Simulation summary

Calculations on a (112̄0)-oriented surface of CuInSSe (space group P3m1) (slab thickness = 4.0 Å) with MS2 yield an ionisation energy of 5.08 eV.
Calculations on mercury replacing aluminum (site 3 of 5) in ScAl₇N₈ (space group Cm) (Hg doping level: 14.3%) with r2SCAN+rVV10 yield a M_tot per cell of 1 μ_B and a largest on-site spin moment of 0.211 μ_B.